Calculated properties

r2SCAN+rVV10 predicts that Zn3SnGeTe5 [No. 160] has a theoretical density of 5.86 g/cc, a formation energy ΔE_cp relative to the most competing phases of 38 meV atom⁻¹ and a cohesive energy (E_coh) of 2.84 eV per atom.